Computed values

With transition-state theory on RPBE//r²SCAN+rVV10, we obtain for the reaction O-Mn(iPr-amd)* + H2O → O-Mn(OH)* + HiPr-amd (co-reactant's ligand exchange; following O-H* + Mn(iPr-amd)2 → O-Mn(iPr-amd)* + HiPr-amd; the grafted Mn is bonded to one O and one OH of the surface; iPr-amd = N,N'-diisopropylacetamidinato) on α-cristobalite SiO2(101) with 4.9 single silanols per nm² (1.63 nm² cell) (remark: r2SCAN+rVV10 missed its lab check on barriers; a higher saddle may lie on the way; a lower path may exist; the saddle may be that of another motion) a log10 of the rate constant in s⁻¹ from the adsorbed state at 300 °C of 11.7 and a log10 of the rate constant in s⁻¹ from the adsorbed state at 400 °C of 12.2.

Calculations on the reaction Si3H8(g) + H* → Si2H5* + SiH4(g) (exchange with a surface group; the molecule's Si atom gives one of its own H atoms to the leaving group, and takes the surface's) at a surface Si atom on H-covered Si(111) (1.15 nm² cell) with transition-state theory on rev-vdW-DF2//r²SCAN+rVV10 (remark: not checked against measurements) yield a log10 of the rate constant (s⁻¹) for reaction from the adsorbed state at 800 °C of 4.7 and a log10 of the rate constant (s⁻¹) for reaction from the adsorbed state at 1000 °C of 5.9.

Calculations on the reaction Ge-H* + TiCl4 → Ge-TiCl3* + HCl (ligand exchange on a hydrogen-ended surface) on Ge(111) whose outermost Ge atoms each hold one H (cell cross-section 1.25 nm² parallel to the surface) with transition-state theory on rev-vdW-DF2//r²SCAN+rVV10 (remark: not checked against measurements) yield a log10 of the rate constant in s⁻¹ from the adsorbed state at 300 °C of -0.8 and a log10 of the rate constant in s⁻¹ from the adsorbed state at 400 °C of 1.2.

Calculations on the etch step (*N)2(*NH)SiH + HF(g) + HF(g) → (*N)2(*NH)SiF + HF(g) + H2(g) (HF replacing H, with a second HF as the proton's relay) on β-phase Si3N4(0001) with 6.0 Si-H and 6.0 NH per square nanometre (computational cell spanning 1.50 nm² in the surface plane) with transition-state theory on HSE06-D3(BJ)//r²SCAN+rVV10 (remark: r2SCAN+rVV10 missed its lab check on barriers) yield a log10 of the rate constant in s⁻¹ for reaction from the adsorbed state at 25 °C of -16.8, a log10 of the rate constant in s⁻¹ for reaction from the adsorbed state at 250 °C of -4.5 and a log10 of the rate constant in s⁻¹ for reaction from the adsorbed state at 600 °C of 2.1.

With transition-state theory on HSE06-D3(BJ)//r²SCAN+rVV10, we obtain for the reaction O-H* + (O)2GaEt* → (O)3Ga* + C2H6 (later ligand exchange; following O-H* + GaEt3 → O-GaEt2* + C2H6 and then O-H* + O-GaEt2* → (O)2GaEt* + C2H6; the grafted Ga is bonded to two O and one OH of the surface) on hydroxylated α-Al2O3(0001) surface bearing 15.3 bridging OH per nm² (calculated in a cell of 1.37 square nanometers) (remark: r2SCAN+rVV10 missed its lab check on barriers) a common logarithm of the barrier-crossing rate coefficient in s⁻¹ at 100 °C of -7.3, a common logarithm of the barrier-crossing rate coefficient in s⁻¹ at 200 °C of -3.1, a common logarithm of the barrier-crossing rate coefficient in s⁻¹ at 300 °C of -0.3 and a common logarithm of the barrier-crossing rate coefficient in s⁻¹ at 400 °C of 1.7.

Calculations on the reaction O-H* + O-SnBr3* → (O)2SnBr2* + HBr (later ligand exchange; following O-H* + SnBr4 → O-SnBr3* + HBr; the grafted Sn is bonded to one O and one OH of the surface) on rutile SnO2(110), hydroxylated with 4.7 terminal OH/nm² and 4.7 bridging OH/nm² (cell cross-section 1.29 nm² parallel to the surface) with transition-state theory on HSE06-D3(BJ)//r²SCAN+rVV10 (remark: r2SCAN+rVV10 missed its lab check on barriers; sensitive to the slab's thickness; the products lie above the transition state) yield a base-10 logarithm of the barrier-crossing rate constant in s⁻¹ at 100 °C of -0.8, a base-10 logarithm of the barrier-crossing rate constant in s⁻¹ at 200 °C of 2.2, a base-10 logarithm of the barrier-crossing rate constant in s⁻¹ at 300 °C of 4.2 and a base-10 logarithm of the barrier-crossing rate constant in s⁻¹ at 400 °C of 5.7.

With transition-state theory on RPBE//r²SCAN+rVV10, we obtain for the reaction O-H* + O-Ga(OH)2* → (O)2Ga(OH)* + H2O (condensation; following O-H* + GaMe3 → O-GaMe2* + CH4 and then O-GaMe2* + H2O → O-GaMe(OH)* + CH4 and then O-GaMe(OH)* + H2O → O-Ga(OH)2* + CH4; the grafted Ga is bonded to one O and one OH of the surface) on hydroxylated (-111) surface of monoclinic HfO2, bearing 2.3 terminal and 2.3 bridging OH groups per square nanometre (cell cross-section 1.31 nm² parallel to the surface) (remark: not checked against measurements; the products lie above the transition state) a base-10 logarithm of the barrier-crossing rate constant in s⁻¹ at 100 °C of -4.5, a base-10 logarithm of the barrier-crossing rate constant in s⁻¹ at 200 °C of -1.0, a base-10 logarithm of the barrier-crossing rate constant in s⁻¹ at 300 °C of 1.4 and a base-10 logarithm of the barrier-crossing rate constant in s⁻¹ at 400 °C of 3.0.

With transition-state theory on rev-vdW-DF2//r²SCAN+rVV10, we obtain for the reaction Cl* + H* → HCl(g) (recombinative desorption) at two top atoms that face each other across a trough (Ga-Cl and Sb-H) on otherwise clean GaSb(110) surface (cell cross-section 1.58 nm² parallel to the surface) (remark: r2SCAN+rVV10 missed its lab check on barriers; the products lie above the transition state) a base-10 logarithm of the barrier-crossing rate constant in s⁻¹ at 400 °C of 9.8, a base-10 logarithm of the barrier-crossing rate constant in s⁻¹ at 550 °C of 10.3 and a base-10 logarithm of the barrier-crossing rate constant in s⁻¹ at 700 °C of 10.7.